Simulation summary

At the r2SCAN meta-GGA level, Mn23Be6 (R3m, #160) shows a density of 5.95 g/cm³, an energy above competing phases of 72 meV/atom, a cohesive energy of 3.35 eV/atom and a states at Fermi level of 0.38 per eV per atom.
According to r2SCAN meta-GGA, Ca5Pd3N5 (P4/mmm) has a computed band gap of 0.00 eV.
According to r2SCAN meta-GGA, Zr2AuIn2 (P-4m2, #115) has a volume of 22.7 Å³ per atom.
At the G0W0@HSE06 level, CdZnTe2 (P-4m2) shows a least direct gap by G0W0 from HSE06 of 2.23 eV and an excess of the least direct gap over the band gap by G0W0 from HSE06 of 0.00 eV.